ordered Ga0.75Al0.25P (P-43m), arsenic-for-aluminum substitution (AsAl), ordered alloy; r2SCAN; Q_Bader(As), q = +2 0.28 e; Q_Bader(As), q = +1 0.34 e; Q_Bader(As), q = 0 0.38 e; Q_Bader(As), q = -1 0.13 e